{"formula": "HfTaAl6", "sg": "P4/mmm", "xc": "r2SCAN meta-GGA", "volume [Å³ per atom]": 16}
{"formula": "MoBr2Cl2", "sg": "C2/m", "xc": "r2SCAN+U+rVV10", "volume [Å³ per atom]": 27}
{"formula": "Rh₄SrP₂", "sg": "No. 136", "xc": "r2SCAN meta-GGA", "volume [Å³ per atom]": 16}
{"formula": "CaAgBi", "sg": "P-62m", "xc": "r2SCAN+rVV10", "volume [Å³ per atom]": 26}